DFT results

In5P4Sb (I-4); PET-OMat-S (machine-learned potential); formation enthalpy: -0.2 eV atom⁻¹
Pd3S (Cmcm); vdW-DF-cx (remark: doubtful: it includes the strain energy of another functional's geometry); formation enthalpy: -0.3 eV atom⁻¹
rhombohedral F3 O4 P1 Sn3 (R3, no. 146); r2SCAN meta-GGA; formation enthalpy: -2.2 eV atom⁻¹
CuAgAl2C2O2Cl8 (P1); r2SCAN+D3(BJ); formation enthalpy: -1.2 eV atom⁻¹
InGaSe3 (P63/mmc); DFT-LDA; formation enthalpy: -0.4 eV atom⁻¹
TaNbCo3Ag (R3m); HSE06 hybrid DFT; formation enthalpy: 0.6 eV atom⁻¹
trigonal Hg2 Pb2 Se3 Te1 (P3m1, no. 156); DFT (PBEsol); formation enthalpy: -0.2 eV atom⁻¹
orthorhombic Al1 Ga2 Mn6 V3 (Immm, no. 71); r2SCAN+rVV10 (remark: doubtful: it includes the strain energy of another functional's geometry); formation enthalpy: -0.4 eV atom⁻¹
ScHf3Nb2 (P-62m); PBEsol+SOC (remark: doubtful: it includes the strain energy of another functional's geometry); formation enthalpy: 0.1 eV atom⁻¹
rhombohedral C2 Hg1 O6 Sr1 (R-3, no. 148); r2SCAN meta-GGA; formation enthalpy: -1.7 eV atom⁻¹
tetragonal Al1 Mg3 Rh4 (P4/mmm, no. 123); mBEEF; formation enthalpy: -0.8 eV atom⁻¹
Y2ScGa6 (P6/mmm); DFT (PBEsol); formation enthalpy: -0.7 eV atom⁻¹
rhombohedral Hg3 Pb1 Te5 Zn1 (R3m, no. 160); HSE06 hybrid DFT; formation enthalpy: -0.3 eV atom⁻¹
monoclinic As2 Lu1 P1 (Pm, no. 6); MS2 (remark: doubtful: it includes the strain energy of another functional's geometry); formation enthalpy: -0.7 eV atom⁻¹
rhombohedral As1 Sb1 Sn1 Zn1 (R3m, no. 160); SevenNet-l3i5 (machine-learned potential); formation enthalpy: -0.1 eV atom⁻¹
Cs2KLa3Se6 (C2/m); DFT (PBEsol); formation enthalpy: -1.8 eV atom⁻¹
WMoIrCu (Pmmm); HSE06 hybrid DFT; formation enthalpy: 0.1 eV atom⁻¹
tetragonal ordered Ba0.8Sr0.2Te (I4/mmm, no. 139); BLYP (remark: doubtful: it includes the strain energy of another functional's geometry); formation enthalpy: -1.9 eV atom⁻¹
TiSiC2 (Cm); AM05 (remark: doubtful: it includes the strain energy of another functional's geometry); formation enthalpy: 0.0 eV atom⁻¹
monoclinic Ca1 S2 Se3 Sr4 (Cm, no. 8); PET-OMat-S (machine-learned potential); formation enthalpy: -2.1 eV atom⁻¹
cubic ordered Mg0.75Hg0.25Se (P-43m, no. 215); DFT (PBEsol); formation enthalpy: -1.0 eV atom⁻¹
triclinic Ag1 I6 Sr1 (P-1, no. 2); SOGGA; formation enthalpy: -0.9 eV atom⁻¹
cubic C1 Mg2 Pt6 (Fm-3m, no. 225); SCAN+rVV10; formation enthalpy: -0.5 eV atom⁻¹
cubic Cd3 Nb1 (Pm-3m, no. 221); DFT (PBEsol); formation enthalpy: 0.1 eV atom⁻¹